First-principles data

* Be3Cd2Se3Te3Zn (P31m): TPSSh (remark: doubtful: it includes the strain energy of another functional's geometry) BeCdSeTe–BeZnSeTe mixing energy (P3m1 endmembers as reference) -2.040 meV atom⁻¹
* YSc2N3 (P4/nmm), (100) surface, 4.9 Å film: DFT-PBEsol surface energy 2.83 J/m²
* ClHNiO (R3m), (010)-oriented surface, film thickness 4.9 Å: HISS E_vac − E_CBM 3.39 eV
* Cl2Ge2O2Zn (P-1): rev-vdW-DF2 effective mass of electrons 0.59 mₑ
* Al3B4N6As (R3m): HISS electronic DOS in a window of about ±0.4 eV centered on the Fermi energy 0.040 states/eV per atom
* Al4As3P (I-42m), Ge at the P position, 1/5 substitution: DFT (r2SCAN) lattice parameter a 5.649 Å, unit-cell parameter c 11.26 Å, mean dopant-site bond length (CN = 4) 2.444 Å, atomic volume change ΔΩ/Ω0 0.841 %
* M-type GdTaO4 (C2/c), Ir substituting for Ta, 1 in 4: r²SCAN-L maximum spin magnetic moment on a single atom 6.742 Bohr magnetons
* I5KNa4 (Immm), neutral antisite K on the Na sublattice (site 1 of 2), 30 atoms per supercell, pure elements as reference: DFT (r2SCAN) E_f -0.33 eV